{"compound": "YInHfTe₅", "space_group": "P31m", "method": "r2SCAN+rVV10", "volume [Å³ per atom]": 33.6}
{"compound": "BaAg", "space_group": "Pm-3m", "method": "DFT-r2SCAN", "net spin moment [Bohr magnetons per atom]": 0.00}
{"compound": "Al₃SbTe₃", "space_group": "R3m", "method": "DFT-r2SCAN", "mass per unit volume [g/cm3]": 4.48, "decomposition energy (negative if stable) [meV/atom]": 45, "energy of cohesion [eV atom⁻¹]": 3.31}
{"compound": "Mg₂TaN₃", "space_group": "Fddd", "method": "r2SCANh", "volume [Å³ per atom]": 10.3}
{"compound": "Mn2TiO6", "space_group": "P42/mnm", "method": "DFT-r2SCAN", "G [GPa]": 122, "elastic modulus [GPa]": 315}
{"compound": "lead orthostannate (Pb₂SnO₄)", "space_group": "Pbam", "method": "r2SCAN+rVV10", "mass per unit volume [g/cm3]": 8.27, "decomposition energy (negative if stable) [meV/atom]": -18, "energy of cohesion [eV atom⁻¹]": 4.59}
{"compound": "Zn2V3O8", "space_group": "P43212", "method": "DFT-HSE06", "remark": "the magnetic order is undecided", "net spin moment [Bohr magnetons per atom]": 0.23}
{"compound": "MgB2C2", "space_group": "Pnnm", "method": "DFT-r2SCAN", "heat of formation [eV atom⁻¹]": -0.22}
{"compound": "CrV₂O₃F₃", "space_group": "Pmn2₁", "method": "r2SCAN+U", "max. atomic moment [μ_B]": 2.44, "magnetization [T]": 0.84, "ferromagnetic stabilization energy relative to the lowest competing magnetic order [meV per magnetic atom]": 30}
{"compound": "SrAu₄S₃", "space_group": "P1̄", "method": "DFT-r2SCAN", "heat of formation [eV atom⁻¹]": -0.69}
{"compound": "Bi₂SbTe₅", "space_group": "R3m", "method": "r2SCAN+rVV10", "volume [Å³ per atom]": 34.2}
{"compound": "FeIrPd₂", "space_group": "I4/mmm", "method": "DFT-r2SCAN", "mass per unit volume [g/cm3]": 13.43, "energy of cohesion [eV atom⁻¹]": 4.99, "Fermi-level density of states [per eV per atom]": 0.516}